First-principles data

| Compound | Space group | Functional | Result |
|---|---|---|---|
| Sc2Au3P4 | P4/mmm | r2SCAN+rVV10 | ΔH_f -0.53 eV/atom |
| Sn3InLiKCs3 | No. 9 | r2SCAN meta-GGA | volume per atom 42.7 Å³/atom |